{"compound": "the reaction N2O* → N2* + O* on Rh(111) precovered with 1.9 (Cp) per nm²", "system": "1.57 nm² cell", "method": "harmonic transition-state theory on r²SCAN+rVV10//rev-vdW-DF2", "remark": "the same calculation in rev-vdW-DF2 missed its lab check on clean surfaces' barriers; the slab's lower magnetic state isn't used", "log10(k1/s⁻¹), forward step, T = 200 °C": 12.4, "log10(k1/s⁻¹), forward step, T = 300 °C": 12.5, "log10(k1/s⁻¹), forward step, T = 400 °C": 12.6, "common logarithm of the rate constant of the back reaction in s⁻¹ per site, at 300 °C and unit coverages": -10.1, "log₁₀ of the reaction probability per gas-surface collision at 300 °C, without blocking by the layer": 0.0}
{"compound": "reaction Si3H8* → SiH3SiH2* + SiH3* on Ni/Si-terminated NiSi(111) precovered with 1.9 Me-amd per nm²", "system": "1.54 nm² cell, Me-amd: N,N'-dimethylacetamidinate", "method": "harmonic transition-state theory on rev-vdW-DF2", "remark": "this method missed its lab check on clean surfaces' barriers; the layer rearranges into a higher form than its reference, and a lower one may exist; an adsorbed state may be short-lived; it may split as it lands; the search may have missed a lower arrangement of the layer; the barrier may be far too high, as the top wasn't joined to the reactant; no saddle, as the path falls straight to the products", "log10(k1/s⁻¹), forward step, T = 200 °C": 6.6, "log10(k1/s⁻¹), forward step, T = 300 °C": 7.4, "log10(k1/s⁻¹), forward step, T = 400 °C": 8.1}
{"compound": "reaction SiH(CH3)3* → SiH(CH3)2* + CH3* on Ir(111) precovered with 1.9 hfac per nm²", "system": "1.61 nm² cell, hfac: hexafluoroacetylacetonate", "method": "harmonic transition-state theory on RPBE//rev-vdW-DF2", "remark": "the barrier may be too high, as the path starts above the reactants' lowest state; may be too fast, as any rise to the separated fragments isn't counted; further bonds break past the saddle; the reactant is unbound in this method, so this means little", "log10(k1/s⁻¹), forward step, T = 200 °C": -1.8, "log10(k1/s⁻¹), forward step, T = 300 °C": 1.0, "log10(k1/s⁻¹), forward step, T = 400 °C": 3.0}
{"compound": "decomposition of *Al(CH₃)₃ to *Al(CH₃)₂ and *CH₃ on N(CH₃)₂-modified Mo(110) (N(CH₃)₂ coverage 4.5 nm⁻²)", "system": "supercell area of 1.12 nm²", "method": "harmonic transition-state theory on RPBE//rev-vdW-DF2", "remark": "the layer rearranges into a higher form than its reference, and a lower one may exist; the barrier may be far too high, as the top wasn't joined to the reactant; no saddle, as the path falls straight to the products; may be too fast, as any rise to the separated fragments isn't counted; the reactant is unbound in this method, so this means little", "log10(k1/s⁻¹), forward step, T = 200 °C": -23.2, "log10(k1/s⁻¹), forward step, T = 300 °C": -17.7, "log10(k1/s⁻¹), forward step, T = 400 °C": -13.8}
{"compound": "dissociation of adsorbed Al(C₂H₅)₃Cl into Al(C₂H₅)₃* and Cl* on Al-terminated Ni₂Al₃(101̄1)", "method": "harmonic transition-state theory on optB88-vdW//rev-vdW-DF2", "remark": "the same calculation in rev-vdW-DF2 missed its lab check on barriers; no saddle, and the path may rise further; a reactant or product has no intact minimum", "log10(k1/s⁻¹), forward step, T = 200 °C": 8.7, "log10(k1/s⁻¹), forward step, T = 300 °C": 9.7, "log10(k1/s⁻¹), forward step, T = 400 °C": 10.3}
{"compound": "2,3-dimethylbutadiene (dmbd) ligand-loss step Ru(dmbd)(CO)₃* → Ru(CO)₃* + dmbd* on Ru(0001) precovered with 3.8 CO per nm²", "system": "1.59 nm² cell, dmbd: 2,3-dimethylbutadiene", "method": "harmonic transition-state theory on rev-vdW-DF2", "remark": "this method missed its lab check on clean surfaces' barriers; a ligand is bound by another atom than usual; an adsorbed state may be short-lived; the barrier may be far too high, as the top wasn't joined to the reactant; no saddle, as the path falls straight to the products; may be too fast, as any rise to the separated fragments isn't counted", "log10(k1/s⁻¹), forward step, T = 200 °C": 6.7, "log10(k1/s⁻¹), forward step, T = 300 °C": 7.9, "log10(k1/s⁻¹), forward step, T = 400 °C": 8.8}
{"compound": "Co(CH₃C(O)CC(CH₃)O)(acac)* dissociation into Co(acac)* and CH₃C(O)CC(CH₃)O* on Co/Si-terminated CoSi₂(110)", "system": "acac: acetylacetonate", "method": "harmonic transition-state theory on optB88-vdW//rev-vdW-DF2", "remark": "the same calculation in rev-vdW-DF2 missed its lab check on barriers; the barrier may be too low, as DFT didn't follow the whole path; the barrier may be far too high, as the path may not begin at the reactant's lowest pose", "log10(k1/s⁻¹), forward step, T = 200 °C": 6.7, "log10(k1/s⁻¹), forward step, T = 300 °C": 7.7, "log10(k1/s⁻¹), forward step, T = 400 °C": 8.3}
{"compound": "hydrogen transfer to the surface (SiH₂I₂* → SiHI₂* + H*) on tetragonal WSi₂(112) with Si termination and an initial Si adatom density of 14.5 nm⁻²", "system": "supercell area of 1.24 nm²", "method": "harmonic transition-state theory on r²SCAN+rVV10//rev-vdW-DF2", "remark": "the same calculation in rev-vdW-DF2 missed its lab check on clean surfaces' barriers; the surface itself rearranges; the layer rearranges into a lower form than its reference; an adsorbed state may be short-lived; the search may have missed a lower arrangement of the layer", "log10(k1/s⁻¹), forward step, T = 200 °C": 8.9, "log10(k1/s⁻¹), forward step, T = 300 °C": 9.5, "log10(k1/s⁻¹), forward step, T = 400 °C": 10.0}
{"compound": "the reaction RhCl(CO)2* → RhCl(CO)* + CO* on Al/Rh-terminated RhAl(110) precovered with 5.9 CH3 per nm²", "system": "1.01 nm² cell", "method": "harmonic transition-state theory on optB88-vdW//rev-vdW-DF2", "remark": "the same calculation in rev-vdW-DF2 missed its lab check on clean surfaces' barriers; it may split as it lands; may be too fast, as any rise to the separated fragments isn't counted", "log10(k1/s⁻¹), forward step, T = 200 °C": 8.6, "log10(k1/s⁻¹), forward step, T = 300 °C": 9.3, "log10(k1/s⁻¹), forward step, T = 400 °C": 9.8}
{"compound": "Si₂H₆* → 2 SiH₃* over Br-covered, Si-terminated NbSi₂(101̄2) at an Br density of 6.5 nm⁻²", "system": "supercell area of 1.53 nm²", "method": "harmonic transition-state theory on RPBE//rev-vdW-DF2", "remark": "the surface itself rearranges; an adsorbed state may be short-lived; the layer rearranges into a higher form than its reference, and a lower one may exist; only an estimate, as no saddle converged; the reactant is unbound in this method, so this means little", "log10(k1/s⁻¹), forward step, T = 200 °C": -15.1, "log10(k1/s⁻¹), forward step, T = 300 °C": -10.7, "log10(k1/s⁻¹), forward step, T = 400 °C": -7.5}
{"compound": "SiHCl* dissociation to SiH* and Cl* on C54-phase TiSi₂(131) with mixed Si/Ti termination (indexed with a < b < c)", "method": "harmonic transition-state theory on optB88-vdW//rev-vdW-DF2", "remark": "the same calculation in rev-vdW-DF2 missed its lab check on barriers; the saddle has no imaginary mode on a rigid slab", "log10(k1/s⁻¹), forward step, T = 200 °C": 12.4, "log10(k1/s⁻¹), forward step, T = 300 °C": 12.4, "log10(k1/s⁻¹), forward step, T = 400 °C": 12.4, "common logarithm of the rate constant of the back reaction in s⁻¹ per site, at 300 °C and unit coverages": 6.0}
{"compound": "dissociation of adsorbed SiH₃Cl into adsorbed SiH₂Cl and adsorbed H on the Si-terminated (011) surface of MnP-type RhSi (b < a < c setting) precovered with 15.2 F per nm²", "system": "supercell area of 1.58 nm²", "method": "harmonic transition-state theory on r²SCAN+rVV10//rev-vdW-DF2", "remark": "the same calculation in rev-vdW-DF2 missed its lab check on clean surfaces' barriers; the surface itself rearranges; the layer rearranges into a lower form than its reference; an adsorbed state may be short-lived; the layer has a lower arrangement that the search missed; counts from the reactant's rearranged layer; the top may be too high, as its layer is in a higher form than the reactant's; may include a further rebuilding of the surface; the layer is metastable; a lower path, on which other bonds change too, may exist; only an estimate, as no saddle converged; may be too fast, as any rise to the separated fragments isn't counted; a reactant or product has no intact minimum", "log10(k1/s⁻¹), forward step, T = 200 °C": -7.5, "log10(k1/s⁻¹), forward step, T = 300 °C": -4.4, "log10(k1/s⁻¹), forward step, T = 400 °C": -2.3}
{"compound": "elementary step SiBrCl₃* → SiBrCl₂* + Cl* on the Si-terminated ZrSi₂(021) surface, axes c < a < b", "method": "harmonic transition-state theory on RPBE//rev-vdW-DF2", "remark": "DFT didn't follow the whole path; the reactant is unbound in this method, so this means little", "log10(k1/s⁻¹), forward step, T = 200 °C": 5.9, "log10(k1/s⁻¹), forward step, T = 300 °C": 7.0, "log10(k1/s⁻¹), forward step, T = 400 °C": 7.8}
{"compound": "SiH₃N(CH₃)₂* dissociation to SiH₂N(CH₃)₂* and H* on the Co/Si-terminated CoSi(100) surface at a preadsorbed PF₃ coverage of 4.3 nm⁻²", "system": "supercell area of 1.17 nm²", "method": "harmonic transition-state theory on r²SCAN+rVV10//rev-vdW-DF2", "remark": "the same calculation in rev-vdW-DF2 missed its lab check on clean surfaces' barriers; an adsorbed state may be short-lived; the slab's lower magnetic state isn't used; may be too fast, as any rise to the separated fragments isn't counted", "log10(k1/s⁻¹), forward step, T = 200 °C": 11.4, "log10(k1/s⁻¹), forward step, T = 300 °C": 11.5, "log10(k1/s⁻¹), forward step, T = 400 °C": 11.6}
{"compound": "reaction Al(N(CH3)2)2(Me-amd)* → Al(N(CH3)2)2* + Me-amd* on Al/Cu-terminated η2-CuAl(001) (axes b < c < a)", "system": "Me-amd: N,N'-dimethylacetamidinate", "method": "harmonic transition-state theory on RPBE//rev-vdW-DF2", "remark": "the barrier may be too low, as DFT didn't follow the whole path", "log10(k1/s⁻¹), forward step, T = 200 °C": 6.2, "log10(k1/s⁻¹), forward step, T = 300 °C": 7.7, "log10(k1/s⁻¹), forward step, T = 400 °C": 8.7, "common logarithm of the rate constant of the back reaction in s⁻¹ per site, at 300 °C and unit coverages": 0.8, "log10 of the reactive sticking probability at 300 °C": -8.4}
{"compound": "the reaction HfBr4* + SiI3* → HfBr3* + SiBrI3* on Si-terminated HfSi(210) (axes b < c < a)", "method": "harmonic transition-state theory on rev-vdW-DF2", "remark": "this method missed its lab check on barriers; an adsorbate has partly split; close to its periodic image, so may depend on the cell's size; only an estimate, as no saddle converged; a reactant or product has no intact minimum", "log10 k_fwd (s⁻¹ per site, unit coverages) at 200 °C": 7.3, "log10 k_fwd (s⁻¹ per site, unit coverages) at 300 °C": 8.3, "log10 k_fwd (s⁻¹ per site, unit coverages) at 400 °C": 8.9}
{"compound": "reaction Si3H8* → SiH3SiH2SiH2* + H* on Si-terminated PtSi(011) (axes b < a < c) precovered with 3.8 CH2CHCH2 per nm²", "system": "supercell area of 1.58 nm²", "method": "harmonic transition-state theory on r²SCAN+rVV10//rev-vdW-DF2", "remark": "the same calculation in rev-vdW-DF2 missed its lab check on clean surfaces' barriers; the saddle has no imaginary mode on a rigid slab", "log10(k1/s⁻¹), forward step, T = 200 °C": 3.8, "log10(k1/s⁻¹), forward step, T = 300 °C": 5.0, "log10(k1/s⁻¹), forward step, T = 400 °C": 5.9, "common logarithm of the rate constant of the back reaction in s⁻¹ per site, at 300 °C and unit coverages": 1.3, "log₁₀ of the reaction probability per gas-surface collision at 300 °C, without blocking by the layer": -7.7}
{"compound": "reaction Ta((CH3)3CN)(N(CH3)2)N* → Ta((CH3)3CN)N* + N(CH3)2* on N-terminated ε-TaN(10-11)", "method": "harmonic transition-state theory on r²SCAN+rVV10//rev-vdW-DF2", "remark": "the same calculation in rev-vdW-DF2 missed its lab check on barriers", "log10(k1/s⁻¹), forward step, T = 200 °C": 1.5, "log10(k1/s⁻¹), forward step, T = 300 °C": 3.4, "log10(k1/s⁻¹), forward step, T = 400 °C": 4.8, "common logarithm of the rate constant of the back reaction in s⁻¹ per site, at 300 °C and unit coverages": 5.3}
{"compound": "CF₂CCHC(CF₂)O* dissociating to CFCCHC(CF₂)O* + F* on Al/Cu-terminated θ-CuAl₂(101)", "method": "harmonic transition-state theory on r²SCAN+rVV10//rev-vdW-DF2", "remark": "the same calculation in rev-vdW-DF2 missed its lab check on barriers", "log10(k1/s⁻¹), forward step, T = 200 °C": 7.7, "log10(k1/s⁻¹), forward step, T = 300 °C": 8.4, "log10(k1/s⁻¹), forward step, T = 400 °C": 9.0}
{"compound": "the reaction CH3C(O)O* → CH3CO* + O* on Pt(111)", "method": "harmonic transition-state theory on RPBE//rev-vdW-DF2", "log10(k1/s⁻¹), forward step, T = 200 °C": -6.7, "log10(k1/s⁻¹), forward step, T = 300 °C": -3.5, "log10(k1/s⁻¹), forward step, T = 400 °C": -1.1, "common logarithm of the rate constant of the back reaction in s⁻¹ per site, at 300 °C and unit coverages": 4.6}
{"compound": "the reaction MoP(PF3)2* → Mo(PF3)2* + P* on Mo/N-terminated β-Mo2N(001)", "method": "harmonic transition-state theory on rev-vdW-DF2", "remark": "this method missed its lab check on barriers; the saddle has no imaginary mode on a rigid slab", "log10(k1/s⁻¹), forward step, T = 200 °C": 11.6, "log10(k1/s⁻¹), forward step, T = 300 °C": 11.8, "log10(k1/s⁻¹), forward step, T = 400 °C": 12.0, "common logarithm of the rate constant of the back reaction in s⁻¹ per site, at 300 °C and unit coverages": 9.8}
{"compound": "reaction CH3* → CH2* + H* on Ni-terminated δ-Ni2Si(100) (axes b < a < c) precovered with 7.6 CH3 per nm²", "system": "supercell area of 1.05 nm²", "method": "harmonic transition-state theory on RPBE//rev-vdW-DF2", "remark": "the layer rearranges into a higher form than its reference, and a lower one may exist; the search may have missed a lower arrangement of the layer", "log10(k1/s⁻¹), forward step, T = 200 °C": 7.4, "log10(k1/s⁻¹), forward step, T = 300 °C": 8.4, "log10(k1/s⁻¹), forward step, T = 400 °C": 9.1, "common logarithm of the rate constant of the back reaction in s⁻¹ per site, at 300 °C and unit coverages": 10.6}
{"compound": "reaction Ru(Me-amd)2(CO)2* + H* → Ru(Me-amd)(CO)2* + HMe-amd* on Al/Ru-terminated RuAl(110)", "system": "HMe-amd: N,N'-dimethylacetamidine, Me-amd: N,N'-dimethylacetamidinate", "method": "harmonic transition-state theory on r²SCAN+rVV10//rev-vdW-DF2", "remark": "the same calculation in rev-vdW-DF2 missed its lab check on barriers; only an estimate, as no saddle converged; the slab's lower magnetic state isn't used", "log10 k_fwd (s⁻¹ per site, unit coverages) at 200 °C": 1.4, "log10 k_fwd (s⁻¹ per site, unit coverages) at 300 °C": 3.8, "log10 k_fwd (s⁻¹ per site, unit coverages) at 400 °C": 5.4, "common logarithm of the rate constant of the back reaction in s⁻¹ per site, at 300 °C and unit coverages": 1.7}
{"compound": "reaction MoH2Cp2* → MoH2(cyclo[CCHCHCHCH])(Cp)* + H* on Si-terminated tetragonal MoSi2(112) precovered with 19.4 Mo per nm²", "system": "supercell area of 1.65 nm²", "method": "harmonic transition-state theory on r²SCAN+rVV10//rev-vdW-DF2", "remark": "the same calculation in rev-vdW-DF2 missed its lab check on clean surfaces' barriers; an adsorbate's ring lies on the surface, and has nearly left its metal; an adsorbed state may be short-lived; may be too fast, as any rise to the separated fragments isn't counted", "log10(k1/s⁻¹), forward step, T = 200 °C": 9.5, "log10(k1/s⁻¹), forward step, T = 300 °C": 10.1, "log10(k1/s⁻¹), forward step, T = 400 °C": 10.4}
{"compound": "the reaction AlCpI2* → AlCpI* + I* on Al-terminated NiAl(100)", "method": "harmonic transition-state theory on optB88-vdW//rev-vdW-DF2", "remark": "the same calculation in rev-vdW-DF2 missed its lab check on barriers; an adsorbate's ring lies on the surface, and has nearly left its metal", "log10(k1/s⁻¹), forward step, T = 200 °C": 11.4, "log10(k1/s⁻¹), forward step, T = 300 °C": 11.6, "log10(k1/s⁻¹), forward step, T = 400 °C": 11.7, "common logarithm of the rate constant of the back reaction in s⁻¹ per site, at 300 °C and unit coverages": 8.2}
{"compound": "Ta(CH₃)₃Cl₂* + H* → Ta(CH₃)₂Cl₂* + CH₄* on TaSi₂(101̄2) (Si termination, precovered with 13.8 H per nm²)", "system": "supercell area of 1.53 nm²", "method": "harmonic transition-state theory on rev-vdW-DF2", "remark": "this method missed its lab check on clean surfaces' barriers; the surface itself rearranges; the layer rearranges into a higher form than its reference, and a lower one may exist; may be too fast, as any rise to the separated fragments isn't counted", "log10 k_fwd (s⁻¹ per site, unit coverages) at 200 °C": -1.6, "log10 k_fwd (s⁻¹ per site, unit coverages) at 300 °C": 0.8, "log10 k_fwd (s⁻¹ per site, unit coverages) at 400 °C": 2.4}